Computed values

We ran DFT-r2SCAN on orthorhombic BaMgGa2Si (No. 44) and found that its λ_dip (reflectance) is 690 nm and its reflectance at the dip minimum is 50 %.